Compound	Symmetry	System	experiment	Method	Result
(001)-oriented Ca3 H2 La8 N9 surface	C2/m	-	-	r2SCAN+rVV10	surface energy σ 0.8 J/m^2
In2O3: In2O3 with 2 Ga, 1 O and 1 Si added, and 3 In removed, in charge state −1, structure 09622a	-	-	-	our DFT code (PBEsol)	net change in energy since the start 0.27 eV
Cl7 Cs3 I2 Sc2	C2/c	-	-	HSE06 hybrid DFT	calculated min. direct gap 4.50 eV
HfO2: monoclinic HfO2 with 1 Ag, 2 N and 1 H added, and 3 O removed, structure fe21e2	-	-	-	r2SCAN meta-GGA	net change in energy since the start -0.27 eV
beryllium-doped GaAs with a dopant concentration of 10^18.5 cm⁻³, annealed at 550 °C after growth at 550 °C, an anion share of 0.57 and a hydrogen partial pressure of 10^−1 bar	-	-	-	VASP (PBEsol with hybrid band edges)	common logarithm of the number of holes per cubic centimeter 18.50; compensating charge density (log10 of the value in cm⁻³) 13.67; dopant supersaturation -0.348 eV
Cu with 0.3% Sb, 40 nm grains and Σ5(310) boundaries	-	-	-	PBE segregation energy in McLean's isotherm	intragranular solute content X_g 0.014 at%
PtAg2	P-3m1	(0001) surface	-	r2SCAN meta-GGA	work function Φ 4.7 eV
S1 Si1 Ti1	P4/nmm	-	-	r2SCAN meta-GGA	V/N 15 Å3/atom
junction in Si obtained by diffusing P from a 45 nm surface layer at 1×10²¹ cm⁻³ into a substrate with 1×10¹⁸ cm⁻³ B for 0.0027 s at 1250 °C with 0.48 times as many interstitials	-	-	-	r2SCAN solubility by mass action in a pair-diffusion simulation	surface concentration of electrically active dopant 31.6 10¹⁹ cm⁻³
Bi1 Li2 Rb4 Sb1	Pmma	-	-	HSE06+D3	net spin moment 0.0 μ_B/atom
Be2 Ca1 O8 P2	P2₁/c	-	density 2.877 g/cm³ (hurlbutite, single crystal, measured specific gravity)	r2SCAN meta-GGA	theoretical density 2.90 g/cm³; energy relative to competing phases -57 meV per atom; E_coh 5.92 eV per atom
Cs2 P2 Pd1	Cmcm	-	-	r2SCAN+rVV10	theoretical density 4.63 g/cm³; energy relative to competing phases -95 meV per atom; E_coh 3.29 eV per atom